First-principles data

Formula & Symmetry & Method & Adsorption energy of intact NH$_{3}$ (r²SCAN) [eV] \\
\hline
NbMn$_{2}$P$_{12}$(10$\bar{1}$) surface & C2/c, No. 15 & DFT (r2SCAN) & -1.03 \\
ErMnGe(101) surface & Pnma, No. 62 & DFT (r2SCAN) & -1.14 \\
BaIn$_{4}$(100) surface & I4/mmm, No. 139 & DFT (r2SCAN) & -0.70 \\
Y$_{5}$P$_{4}$Se(010) surface & Immm, No. 71 & DFT (r2SCAN) & -1.00 \\